At the rev-vdW-DF2//r2SCAN+rVV10 level, CF4 on an unpassivated rutile TiO2(110) surface (coverage 0.87 × 10¹⁴ cm⁻², molecular state) (remark: not checked against measurements; depends on the slab's thickness) shows an adsorbate binding energy Eb (more negative = stronger binding) of -0.28 eV.